Computed values

bare α-Al2O3(0001), C atom (bonded to 2 H, N and C; one of 2 alike) of intact adsorbed HNEt2, coverage 0.73 per nm² | r²SCAN+rVV10 | minimum C–H bond length 1.09 Å | maximum bond distance r_max(C–H) 1.10 Å | bonded C–N distance 1.50 Å | C–C bond length 1.52 Å | perpendicular height above the outermost heavy atom of the adsorbate-free substrate 2.8 Å
a free-standing (110) film of 6 cation layers cut from rutile (P42/mnm) SnO2, 2×1 cell, bare, doped with 1 Ti for Sn per 43 Å² cell, dopants in the second cation layer | one-shot HSE06 on r²SCAN+rVV10 orbitals and geometries (remark: not checked against measurements; the k-mesh can miss a band edge) | IP (surface near the dopants) 8.70 eV | ionisation energy of the far face 8.54 eV | surface electron affinity on the side of the slab closer to the dopants 6.32 eV | electron affinity E_ea of the film face away from the dopants 6.17 eV | computed band gap E_g (counting any surface states) 2.4 eV
bare Si(100) in the p(2×2) buckled-dimer reconstruction, surface Si atom (bonded to 3 Si, and to Si of the adsorbate; 0.4 Å below the adsorbate-free surface's top heavy atom) beside reacted SiH2(NHtBu)2 (split into C8H21N2Si (on Si) and H (on Si)), 0.42 nm⁻² coverage | r²SCAN+rVV10 (remark: other products may be lower) | shortest Si–Si bond 2.34 Å | length of the longest silicon–silicon bond 2.39 Å | Si–Si bond length to the adsorbate 2.33 Å
IGZO in No. 160, Ga-site Sr, modeled as ordered, q = -1 defects at 1E20/cm³, no phonon scattering by electrons or holes | PBEsol (partly with r²SCAN force constants) + T-matrix and Boltzmann transport (remark: the same calculation in r2SCAN missed its lab check on dopants that give free carriers; the defect's scattering is probably a little low; the real, disordered material conducts heat much less well) | average inverse relaxation time for phonon-defect scattering at 0.5 THz (force-constant change ΔK only) 0.030 ns⁻¹ | average inverse relaxation time for phonon-defect scattering at 1 THz (force-constant change ΔK only) 0.58 ns⁻¹ | average inverse relaxation time for phonon-defect scattering at 1.5 THz (force-constant change ΔK only) 4.9 ns⁻¹ | average inverse relaxation time for phonon-defect scattering at 2 THz (force-constant change ΔK only) 130 ns⁻¹ | average inverse relaxation time for phonon-defect scattering at 3 THz (force-constant change ΔK only) 69 ns⁻¹ | average inverse relaxation time for phonon-defect scattering at 4 THz (force-constant change ΔK only) 74 ns⁻¹
borophosphosilicate glass with three B and two P to 14 Si (modelled as Si28B6P4O75), reaction P-O + HBr → P-Br + H-O of one molecule with one P-O bond, at one 1.58 Å bond picked as typical, with the attacked P bonded to 4 O, and the leaving O to 1 B and 1 P at an angle of 140° to the bond, in the product | r²SCAN+rVV10 (remark: the glass is a bond-switching model; other bonds change too) | interatomic distance from the attacked P center to the leaving-group O 5.13 Å | d(P–Br) between the attacked atom and the Br from the molecule 2.13 Å | interatomic distance between the reacting molecule's Br and the migrating H 3.09 Å | leaving O–transferred H separation 0.97 Å
interstitial O near the HfO2/Si(001) interface, 0.5 Å into the Si from interface 2, the lower (001) face of Si against HfO2, bonded to 2 Si at charge 0 | HSE06 (remark: one site in one model) | total spin magnetic moment (q = 0) 0.00 μ_B | nearest-neighbor distance of the O atom, to Si, charge state 0 1.612 Å | intrinsic atomic orbital charge, O atom, q = 0 -0.89 e
amorphous AlN network, reaction Al-N + CH3OH → Al-OCH3 + H-N of one molecule with one Al-N bond, one typical site with d(Al–N) = 1.89 Å, CN(attacked Al) = 4 N, CN(leaving N) = 4 Al, ∠Al–N–Al = 100°, 121° and 122° to this bond | r²SCAN+rVV10 (remark: a learned potential made the glass; other bonds change too; the molecule falls apart with no barrier; the attacked bond doesn't fully break) | zero-point energy correction to the reaction energy (relative to the free gas and the empty glass) 0.14 eV
Al2SbAs in P-4m2, Ta on Al's site, an ordered alloy, in the growth that favours it most, with chemical potentials relative to the elements of -0.44 eV for Ta and -0.34 eV for Al | r²SCAN+rVV10 with HSE06 band edges (remark: not checked against measurements) | defect formation energy ΔH_D,q (q = +2, E_F = E_V) 2.00 eV | defect formation energy ΔH_D,q (q = +1, E_F = E_V) 2.21 eV | defect formation energy ΔH_D,q (q = 0, E_F = E_V) 2.88 eV | defect formation energy ΔH_D,q (q = -1, E_F = E_V) 4.59 eV | defect formation enthalpy with the Fermi energy at midgap 2.88 eV
gallium monoarsenide, pair made of Ga-site Zn and As-site Si, charge -1, spin 1/2, about C3v symmetry, nucleus: As with 4 Ga at 2.45 to 2.46 Å, 8.05 Å from the atom with the most spin, mean of 3 alike | r²SCAN on HSE06 geometries (remark: the isotropic part lacks core polarization; in a test radical the isotropic part was over 25% off the all-electron value) | Fermi contact hyperfine constant of ⁷⁵As 11.2 MHz | ⁷⁵As dipolar hyperfine coupling A_dip (A∥ = A_iso + 2A_dip) 5.26 MHz
the gas-phase protolysis SiCl(CH3)3 + PH3 → CH3Si(CH3)2PH2 + HCl | CCSD(T)//ωB97X-D3(BJ) (remark: the same calculation in ωB97M-V missed its lab check on activation energies) | singlet TS enthalpy at 298 K with respect to the isolated reactants (step 1 of 2) 139.8 kJ/mol
tungsten monocarbide in No. 187, Be diffusing by the vacancy mechanism, at a W lattice site with a paired W vacancy, rich limits bounded by the pure elements or by spontaneously forming vacancies, no competing compounds included | optB86b-vdW on r²SCAN geometries (remark: the same calculation in r2SCAN missed its lab check; may not be converged with the cell's size; diffusion in real samples may be far faster) | E_a for diffusion, equilibrium c_v, W-rich 8.96 eV | E_a for diffusion, equilibrium c_v, C-rich 8.47 eV
In-Ga-O in the amorphous phase (In:Ga at. ratio 1:1), O atom (bonded to 2 In and 2 Ga at 1.93 to 2.39 Å), quenched sample no. 6, free of defects | HSE06 on r²SCAN geometries (remark: such values missed their lab check; a learned potential made the glass) | ¹⁷O C_Q -3.00 MHz
interstitial Ni in amorphous Hf2Si2O5N2, charge -1, Fermi level at the gap centre, ⟨lowest-energy site⟩ averaged over the simulation cells | HSE06 on r²SCAN geometries (remark: not checked against measurements; a learned potential made the glass) | insertion energy relative to an isolated Ni atom -0.90 eV
SiH3SiH2SiH2 adsorbed on Si-terminated tetragonal MoSi2(112) precovered with 3.6 (Cp) per nm², supercell area of 1.65 nm² | RPBE//rev-vdW-DF2 (remark: the same calculation in rev-vdW-DF2 missed its lab check on clean surfaces; the layer rearranges into a higher form than its reference, and a lower one may exist; the search may have missed a lower arrangement of the layer; the clean surface's cell may differ in width) | adsorption energy relative to that on the clean surface (positive = destabilized) 1.43 eV
In-Zn-O in the amorphous phase (In:Zn at. ratio 1:3), O atom (bonded to 4 Zn; 2.99 Å from the defect) at an O vacancy (charge +2; the missing O was bonded to 1 In and 4 Zn; nearest metals Zn at 2.0 Å, Zn at 2.1 Å, Zn at 2.3 Å, In at 2.4 Å and Zn at 3.0 Å) | HSE06 on r²SCAN geometries (remark: such values missed their lab check; a learned potential made the glass; includes a lasting rearrangement of the glass; the sign means little, as η is near 1) | ¹⁷O C_Q -2.53 MHz
amorphous ZrSiO4, one Ar atom, at one cell's lowest site, centred 1.95 Å from the nearest atom of the undisturbed glass, closest contact Ar to O 2.77 Å, at rest | r²SCAN+rVV10 (remark: a learned potential made the glass; bonds of the glass change) | Bader charge on Ar -0.01 e | largest single-atom displacement of the glass network 1.65 Å | strain energy stored in the glass 0.34 eV | deformation energy E_def remaining after guest removal 0.24 eV
conversion of [Au(C3H4N2)(OH)] to [Au(C3H3N2)2]⁻ in water by uptake of one C3H3N2⁻ anion and loss of H2O, ligand, in any protonation state: imidazole | ωB97M-V/SMD//B3LYP-D4 with no outer waters (remark: this method missed its lab check; the method's mean absolute error on like measurements is 9.3 log units) | binding constant expressed as log10 K at 25 °C 10.4 | standard Gibbs free energy of reaction at 25 °C -59.6 kJ/mol
α-cristobalite SiO2 (101) with silanol number α_OH = 4.9 nm⁻² (single silanols), surface O atom (bonded to H and Si, and to Zn of the adsorbate; donating an H bond to O; level with the adsorbate-free surface's top heavy atom) beside the adsorbed product of the step O-ZnMe* + O3 → O-Zn(OOOMe)* (earlier: ZnMe2 binds at O-H and loses Me as CH4), 0.61 nm⁻² coverage | r²SCAN+rVV10 (remark: the product may have lower forms) | bonded O–H distance 0.97 Å | bonded O–Si distance 1.66 Å | substrate–adsorbate bond distance d(O–Zn) 2.18 Å | d(H···O) of the donated H-bond 2.29 Å
elementary step SiH3CH3* → CH3* + SiH3* on the Si-terminated C54-TiSi2(111) slab bearing 8.8 additional Si adatoms per nm², supercell area of 1.36 nm² | RPBE//rev-vdW-DF2 (remark: not checked against measurements) | ΔE of reaction with adsorbates at infinite separation -0.55 eV
zinc-blende BP in F-43m, Sb on P's site, neutral | HSE06 (partly with r²SCAN force constants) + T-matrix (remark: not checked against measurements) | first (lowest) phonon-scattering resonance frequency, from phase shifts, whether sharp or broad 4.6 THz
the gas-phase protolysis Ni(tmeda)Cl2 + H2O2 → Ni(tmeda)(OOH)Cl + HCl, tmeda: tetramethylethylenediamine | collision-limit rate theory on ωB97M-V//ωB97X-D3(BJ) (remark: this method missed its lab check on rates; no saddle was found, and the real rate may be far lower) | base-10 logarithm of an upper bound on the probability of reaction per collision (100 °C, high-pressure limit) -11.1 | base-10 logarithm of an upper bound on the probability of reaction per collision (200 °C, high-pressure limit) -8.9 | base-10 logarithm of an upper bound on the probability of reaction per collision (300 °C, high-pressure limit) -7.5 | base-10 logarithm of an upper bound on the probability of reaction per collision (400 °C, high-pressure limit) -6.5
tetragonal rutile tin(IV) oxide, Sn-site Ag, net magnetization 1 μB (q = 0), 2 μB (q = -1) | HISS (remark: such values missed their lab check) | ΔE_rel at q = 0, initial geometry q = -1 0.89 eV | Huang–Rhys factor S for relaxation in charge state 0 from the geometry of charge state -1 16 | effective phonon energy ħΩ in charge state 0, along the 0/-1 configuration coordinate 48 meV | ΔE_rel at q = -1, initial geometry q = 0 1.02 eV | Huang–Rhys factor S for relaxation in charge state -1 from the geometry of charge state 0 19 | effective phonon energy ħΩ in charge state -1, along the 0/-1 configuration coordinate 48 meV
diamond (carbon), substitutional Ir atom, charge +1, atom: C with 3 C at 1.51 Å and 1 Ir at 1.83 Å, 1.8 Å from the defect | PBEsol ΔSCF on r²SCAN geometries (remark: such values missed their lab check; one k-point can split like atoms by about 0.3 eV) | C 1s core-level shift relative to the perfect crystal 0.48 eV
H interstitial near the interface of fully strained Al0.5Ga0.5N on GaN(0001), 2.6 Å into the Al0.5Ga0.5N from interface 2, the N face, (000-1), of GaN against Al0.5Ga0.5N, bonded to 1 Ga + 1 N at charge +1, bonded to 1 Al + 2 Ga at charge -1 | HSE06 (remark: one site in one model; a metastable level; this method missed its lab check) | vertical trap level above E_V of GaN, charge state 0 → -1 3.02 eV | ionic relaxation energy in charge state -1 after a vertical transition from charge state 0 1.24 eV | vertical trap level above E_V of GaN, charge state -1 → 0 0.77 eV | ionic relaxation energy in charge state 0 after a vertical transition from charge state -1 1.01 eV | mass-weighted structural difference between the equilibrium geometries in charge states 0 and -1 2.0 amu^½ Å